Crystal	Symmetry	Theory	rms displacement of Ba along c at 298 K [angstrom]	Root mean square atomic displacement (Ba, ⊥ c, 298 K) [angstrom]	rms displacement of Zn along c at 298 K [angstrom]	Root mean square atomic displacement (Zn, ⊥ c, 298 K) [angstrom]	rms displacement of S along c at 298 K [angstrom]	Root mean square atomic displacement (S, ⊥ c, 298 K) [angstrom]
Ba₂ZnS₂F₂	P-4m2	r2SCAN	0.101	0.089	0.093	0.108	0.102	0.097